Hf8C4N in R-3m (temperature: 1400, phases: crystal) was studied in r2SCAN meta-GGA, where its volume of the crystal at 1400 K from ab initio molecular dynamics equals 15.46 A^3/atom.